{"compound": "CsC₂N₅", "space_group": "C2/c", "system": "interstitial Be atom", "method": "DFT-r2SCAN", "volume change on inserting one Be atom [Å^3]": 99.8, "change in total magnetization of the cell upon insertion of one Be atom [μ_B]": 2}